Simulation summary

DFT-PBEsol gives CaZnO2 [R-3m] a volume per atom of 11.5 Å3/atom.

DFT-HSE06 gives Cu2CaO2 [No. 141] a calculated largest gap near EF of 2.891 eV and a calculated E_gap (HOMO-LUMO) of 2.891 eV.

PET-MAD-S 1.6 (machine-learned potential) predicts that the (11-20) surface of Mg2PCl [P3m1] (5.9 Å film) has a surface energy of 0.75 J m⁻².

DFT-PBE gives an In_Al center in fcc Al (with 3.7% indium) a D(E) averaged from about 0.4 eV below to about 0.4 eV above EF of 0.421 states/eV per atom.

DFT-PBEsol predicts that V2CoNiSi2 [No. 160] (remark: doubtful) has a D(E) averaged from about 0.4 eV below to about 0.4 eV above EF of 0.723 states/eV per atom and a spin polarization ratio near the Fermi energy of 42.10 %.

DFT (LDA) gives an ultrathin sheet of Ge2P2Te [No. 164] (1 ML) a cleavage energy Ecl of 0.51 J m⁻².

DFT (LDA) gives LaAl2Pb2(10-11) surface [No. 164] (7.3 Å thick film) a work function Φ of 4.19 eV.

DFT (LDA) gives Pb2Ge2Se3Te3 [No. 8] a heat of formation of -0.14 eV atom⁻¹.

DFT (LDA) gives chalcopyrite AgInSe2(1 1 0) surface [No. 122] (10.9 Å thick film) an E_vac − E_VBM of 5.75 eV.

Experiment gives HfS2 (P-3m1) a band gap of 1.9 eV. HSE06@PBE predicts that 1T-HfS2 has a calculated electronic band gap of 1.71 eV.

DFT-PBEsol predicts that MgH2WO5 [No. 2] (remark: doubtful: it includes the strain energy of another functional's geometry) has a heat of formation of -1.99 eV atom⁻¹.

DFT-r2SCAN predicts that PtAlGa [F-43m] (remark: doubtful) has a D(E) averaged from about 0.4 eV below to about 0.4 eV above EF of 0.315 states/eV per atom.

DFT-PBEsol gives an Al_Ni center in HfNiSi2 [No. 31] (with 25% aluminum) a D(E) averaged from about 0.4 eV below to about 0.4 eV above EF of 0.432 states/eV per atom.

PBE+rVV10L predicts that the (100) surface of PdNiSi2 [Pmn21] (10.2 Å film) (remark: doubtful: it includes the strain energy of another functional's geometry) has a surface energy of 1.85 J m⁻².

r2SCAN+D3(BJ) gives an ultrathin sheet of γ-GaSe (layer count 2) an electron band mass of 0.15 m₀.

SevenNet-l3i5 (machine-learned potential) gives TiNbSi4 [F222] a volume per atom of 14.5 Å3/atom.

r2SCAN+D3(BJ) gives an I_Se center (site 2 of 2) in Hf2SSe2Te [No. 156] (with 5.56% iodine) (remark: doubtful) a D(E) averaged from about 0.4 eV below to about 0.4 eV above EF of 0.154 states/eV per atom.

DFT-r2SCAN gives YLuSi2O7 [C2] a volume per atom of 12.8 Å3/atom.

rev-vdW-DF2 gives an ultrathin sheet of PtTe [No. 166] (layer count 2) a work function Φ of 4.82 eV.

DFT-PBE gives Li5TaO5 [No. 12] a cell parameter a of 9.816 angstrom, a unit-cell parameter b of 4.024 angstrom, a cell parameter along the c axis of 5.844 angstrom and an angle between the a and c axes of the conventional cell of 108.7 °.

DFT-PBEsol predicts that a Tl_Cd center (next to 3 S and 1 Te) in Cd2MgZnS3Te [No. 6] (1 in every 8 substituted) has a substitution energy of 1.44 eV.

DFT-PBE gives Ba2SrPbO [P4/mmm] a B0 of 37 GPa.

DFT-r2SCAN predicts that the (100) surface of Pt2CuAl6 [I4/mmm] (8.3 Å film) has a D(E) averaged from about 0.2 eV below to about 0.2 eV above EF of 0.421 states/eV per atom.

DFT-HSE06 predicts that Y3ScAl2N6 [No. 5] has a calculated electronic band gap of 1.69 eV.

DFT-PBEsol predicts that luzonite AlGa3As4 [No. 215] (remark: doubtful) has a low-frequency dielectric constant of 15.4.

PET-OMat-S (machine-learned potential) gives LiLaVO4(1 0 0) surface [No. 129] (7.6 Å thick film) a surface energy of 0.76 J m⁻².

DFT-PBE predicts that NaLi3C2O6 [No. 12] has an electron band mass of 0.77 m₀.

DFT-PBEsol gives hcp Re(11-20) surface [No. 194] (6.9 Å thick film) a D(E) averaged from about 0.2 eV below to about 0.2 eV above EF of 0.996 states/eV per atom.

DFT-PBE predicts that a Pd_Ru center in RuNiSi4 [No. 123] (1 in every 4 substituted) has a D(E) averaged from about 0.4 eV below to about 0.4 eV above EF of 0.274 states/eV per atom.

DFT-r2SCAN gives Cd2HgSeTe2(11-20) surface [No. 156] (9.0 Å thick film) (remark: doubtful: it includes the strain energy of another functional's geometry) a surface energy of 0.21 J m⁻².

r2SCAN+rVV10 predicts that NaFeF3(1 1 0) surface [No. 63] (9.0 Å thick film) (remark: doubtful: it includes the strain energy of another functional's geometry) has a surface energy of 0.70 J m⁻².

Experimentally, bulk Si (Fd-3m) has a band gap of 1.11 eV (300 K). DFT-r2SCAN gives the (111) surface of diamond cubic Si [Fd-3m] (12.6 Å film, hydrogen-capped) a calculated electronic band gap of 1.19 eV.